Simulation summary

Crystal	Case	Method	Remark	Result
amorphous In-Ga-Zn oxide (In:Ga:Zn = 10:1:1)	O atom (bonded to 2 In and 1 Ga at 1.90 to 2.17 Å), defect-free, quenched sample 7	r²SCAN	such values missed their lab check; a learned potential made the glass	quadrupole coupling C_Q of ¹⁷O 4.93 MHz; field-gradient asymmetry η 0.56
amorphous In-Zn mixed oxide with a molar In-to-Zn ratio of 1:1	O atom (bonded to 4 In; 2.47 Å from the defect) at interstitial H (charge +1; as a hydroxyl; nearest metals Zn at 2.2 Å, In at 2.6 Å, In at 2.7 Å, In at 2.7 Å and In at 2.9 Å)	r²SCAN	such values missed their lab check; a learned potential made the glass	quadrupole coupling C_Q of ¹⁷O -1.39 MHz; field-gradient asymmetry η 0.74
a-In–Ga–Zn–O with cation ratio In:Ga:Zn = 2:3:1	O atom (bonded to 2 In and 1 Ga; 3.40 Å from the defect) at an O vacancy (charge +2; the missing O was bonded to 2 In, 1 Ga and 1 Zn; nearest metals In at 2.1 Å, Ga at 2.2 Å, In at 2.3 Å, Zn at 2.6 Å and In at 3.2 Å)	r²SCAN	such values missed their lab check; a learned potential made the glass	quadrupole coupling C_Q of ¹⁷O 5.40 MHz; field-gradient asymmetry η 0.72
a-In–Ga–Zn–O with cation ratio In:Ga:Zn = 3:1:2	O atom (bonded to 2 In, 1 Ga and 1 Zn; 3.71 Å from the defect) at an O vacancy with one H 2.3 Å away (charge -1; as H on metal; the missing O was bonded to 3 In and 1 Ga; the metals nearest to the vacant site are Ga at 1.8 Å, In at 2.1 Å, In at 2.3 Å, In at 2.7 Å and Zn at 3.0 Å)	r²SCAN	such values missed their lab check; a learned potential made the glass; the structure isn't a minimum in HSE06; it may ionize in a larger cell; metals trap two of the electrons, and in HSE06 such forms are almost never as stable as charge +1	quadrupole coupling C_Q of ¹⁷O -3.13 MHz; field-gradient asymmetry η 0.54
amorphous Ga-Zn mixed oxide with a molar Ga-to-Zn ratio of 1:1	O atom (bonded to 1 Ga and 3 Zn; 3.08 Å from the defect) at an O vacancy with one H 2.5 Å away (charge -1; as H on metal; the missing O was bonded to 1 Ga and 2 Zn; the metals nearest to the vacant site are Ga at 1.6 Å, Zn at 1.7 Å, Zn at 2.2 Å, Ga at 2.9 Å and Ga at 3.3 Å)	r²SCAN	such values missed their lab check; a learned potential made the glass; metals trap two of the electrons	quadrupole coupling C_Q of ¹⁷O 1.90 MHz; field-gradient asymmetry η 0.89
amorphous In-Ga mixed oxide with a molar In-to-Ga ratio of 1:5	O atom (bonded to 3 Ga; 2.55 Å from the defect) at interstitial H (charge +1; as a hydroxyl; nearest metals Ga at 2.4 Å, Ga at 2.5 Å, Ga at 2.6 Å, Ga at 3.0 Å and Ga at 3.4 Å)	LAK on r2SCAN geometries	such values missed their lab check; a learned potential made the glass	quadrupole coupling C_Q of ¹⁷O 3.42 MHz
amorphous In-Ga-Zn oxide (In:Ga:Zn = 1:2:1)	O atom (bonded to 1 In and 2 Ga; 3.03 Å from the defect) at interstitial H (charge -1; as H on metal; nearest metals Ga at 1.6 Å, Ga at 2.7 Å, Zn at 2.7 Å, Zn at 3.0 Å and Zn at 3.3 Å)	HSE06 on r2SCAN geometries	such values missed their lab check; a learned potential made the glass; usually not the lowest form at this charge	quadrupole coupling C_Q of ¹⁷O 5.87 MHz
a-In–Ga–Zn–O with cation ratio In:Ga:Zn = 1:4:1	O atom (bonded to 2 Ga and 2 Zn; to 1 Ga and 2 Zn without the defect; 3.89 Å from the defect) at an O vacancy (charge +2; the missing O was bonded to 1 In, 1 Ga and 1 Zn; nearest metals Ga at 2.0 Å, Zn at 2.3 Å, In at 2.8 Å, Ga at 3.1 Å and Zn at 3.1 Å)	HSE06 on r2SCAN geometries	such values missed their lab check; a learned potential made the glass; includes a lasting rearrangement of the glass	quadrupole coupling C_Q of ¹⁷O -3.39 MHz